With r2SCAN, we obtain for ReVS2Te2 [P-6m2, hexagonal] an average DOS within approximately ±0.2 eV of the Fermi level of 0.541 states/eV per atom.